Simulation summary

CsCl-type AlCo by LDA (VWN) -> density of states within about 0.2 eV of the Fermi level 0.433 states/eV per atom, mean Fermi velocity 3.237 10⁵ m/s
CoAgCu3 [Imm2], -1.5% uniaxial strain along [010] by PBE -> density of states within about 0.2 eV of the Fermi level 0.907 states/eV per atom, spin polarisation near the Fermi level -65.41 %, largest spin moment on one atom 1.616 μB, energy relative to the unstrained cell 0.301 meV/atom, uniaxial stress, positive in tension -0.483 GPa
SnPbBa₂O₆ [P4/mmm, tetragonal] by PBE (remark: doubtful) -> density of states within about 0.2 eV of the Fermi level 0.046 states/eV per atom
W₂TaGe₃Si₃ [Cm, monoclinic] by PBE -> density of states within about 0.2 eV of the Fermi level 0.251 states/eV per atom
Nb₃Ta₂P₅ [R3̄m, rhombohedral] by PBE -> density of states within about 0.2 eV of the Fermi level 0.688 states/eV per atom
WVC2 [Pmm2], -2.25% biaxial strain in the (100) plane, other dimensions held by vdW-DF-C09 -> density of states within about 0.2 eV of the Fermi level 0.674 states/eV per atom, mean Fermi velocity 3.277 10⁵ m/s, energy relative to the unstrained cell 24.97 meV/atom, mean in-plane stress, positive in tension -19.77 GPa
rock-salt AgF [Fm-3m], +1% biaxial strain in the (110) plane by LDA (remark: doubtful) -> density of states within about 0.2 eV of the Fermi level 0.262 states/eV per atom
hcp Tc [P63/mmc], +2.4% uniaxial strain along [1-100] by vdW-DF-cx -> density of states within about 0.2 eV of the Fermi level 1.031 states/eV per atom, mean Fermi velocity 4.948 10⁵ m/s, uniaxial stress, positive in tension 8.750 GPa
PbGe2C [R3m], on the lattice of SnGe2C by rev-vdW-DF2 -> density of states within about 0.2 eV of the Fermi level 0.074 states/eV per atom
B₂NP [P3̄m1, trigonal], at 1 GPa by r2SCAN+rVV10 -> density of states within about 0.2 eV of the Fermi level 0.089 states/eV per atom
MoNbS₄ [P6̄m2, hexagonal], +1% uniaxial strain along [1-100], other dimensions held by LDA -> density of states within about 0.2 eV of the Fermi level 0.429 states/eV per atom
AlMn₂Nb [Fm3̄m, cubic] by LDA (VWN) -> density of states within about 0.2 eV of the Fermi level 0.821 states/eV per atom, mean Fermi velocity 2.240 10⁵ m/s, spin polarisation near the Fermi level -88.68 %, largest spin moment on one atom 1.132 μB